Crystal & Space group & Method & Result & measured \\
\hline
orthorhombic Ag2MnSnSe4 & #31 & r2SCAN+rVV10 & average volume per atom 26.5 Å^3/atom & - \\
monoclinic ReF4 & #12 & r2SCAN & average volume per atom 14.8 Å^3/atom & - \\
orthorhombic CaWMoO7 & #28 & r2SCAN & magnetization M 0.00 μB/atom & - \\
hexagonal ZrOsSi & #189 & r2SCAN & mass density 10.75 g/cm³; E_coh 7.06 eV atom⁻¹; density of states at the Fermi energy 0.443 per eV per atom & - \\
Cd(OH)2 & Cm & r2SCAN+D3 & mass density 4.95 g/cm³; energy above the convex hull of competing phases -27 meV atom⁻¹ & density = 4.81 g/cm³ (γ, monoclinic Im, powder, directly measured density, not X-ray) \\
rhombohedral V2MoN3 & #166 & PBE & average volume per atom 9.1 Å^3/atom & - \\
monoclinic LiSbSe2 & #15 & r2SCAN+rVV10 & E_f -0.72 eV atom⁻¹ & - \\
monoclinic CuTe2Br & #14 & r2SCAN+D4 & mass density 5.66 g/cm³; energy above the convex hull of competing phases -40 meV atom⁻¹ & - \\
rhombohedral Tl7Sb6S13 & #148 & r2SCAN+rVV10 & magnetization M 0.00 μB/atom & - \\
monoclinic Na2Ca2ThO5 & #12 & r2SCAN & mass density 5.06 g/cm³; energy above the convex hull of competing phases 17 meV atom⁻¹; E_coh 5.62 eV atom⁻¹ & - \\
Li5Mo3Ir7 & P3m1 & PBE & computed E_g 0.00 eV & - \\
orthorhombic SiP2 & #62 & DD-RSH-CAM & computed DD-RSH-CAM E_g(min. direct) − E_g(fundamental) 0.00 eV & - \\
Cs3CoFeO5 & Pm & PBE+U & mass density 4.35 g/cm³ & - \\
Bi4TeSe2 & R-3m & r2SCAN+D4 & magnetization M 0.00 μB/atom & - \\
trigonal Rb2TlLu(PO4)2 & #164 & r2SCAN & magnetization M 0.00 μB/atom & - \\
TaMnSi & Pnma & r2SCAN & E_f -0.58 eV atom⁻¹ & - \\